{"formula": "ZnCdAt4", "sg": "I-4", "case": "(1,1) superlattice", "xc": "PET-MAD-S 1.6 (machine-learned potential)", "bulk modulus B0 [GPa]": 12}
{"formula": "BaSrSbF", "sg": "P4/nmm", "xc": "PET-MAD-S 1.6 (machine-learned potential)", "bulk modulus B0 [GPa]": 33}
{"formula": "Hg2Mg2STe2Se", "sg": "Amm2", "xc": "DFT (PBEsol)", "bulk modulus B0 [GPa]": 44}
{"formula": "Pt4Si5Ge3", "sg": "P-43m", "xc": "hybrid DFT (HSE06)", "bulk modulus B0 [GPa]": 154}
{"formula": "Ba2AuSb", "sg": "Amm2", "xc": "PET-OMat-S (machine-learned potential)", "bulk modulus B0 [GPa]": 27}
{"formula": "LiCdBi", "sg": "F-43m", "xc": "DFT-LDA", "bulk modulus B0 [GPa]": 41}
{"formula": "SrZrRh2", "sg": "P4/mmm", "xc": "PET-OMat-S (machine-learned potential)", "bulk modulus B0 [GPa]": 93}
{"formula": "Co2Si3Ge", "sg": "Pn-3m", "xc": "PET-OMAD-S (machine-learned potential)", "bulk modulus B0 [GPa]": 160}